Simulation summary

DFT-PBEsol gives a single Si vacancy at the Si-terminated (021) surface of C49 TiSi2 (lowest-energy displacement pattern found for the top atoms in the termination's own unit cell) (remark: the same calculation in r2SCAN missed its lab check on pure metals' adatoms; its lowest form is 2 × Si vacancy plus Si adatom; a lower path may exist; may depend on the cell's size; uses lower magnetic states in which it wasn't relaxed) an activation energy for migration across [100] of 1.32 eV, an activation energy for diffusion perpendicular to [100] (formation + migration), stoichiometric crystal at 300 °C of 1.50 eV and a migration energy barrier Em across [100] with respect to the path's lowest metastable configuration of 1.18 eV.
DFT-r2SCAN predicts that interstitial Sr in amorphous Si2N2O (q = 0 e, averaged over the simulation cells) (remark: a learned potential made the glass; the guest binds to a flaw of the glass in some cells) has a total magnetization at the starting point of the migration path of 0.0 Bohr magnetons, a nearest-neighbor distance of Sr in the initial state of migration of 2.39 Å and a network deformation energy of the glass in the initial configuration of the diffusion hop of 5.77 eV.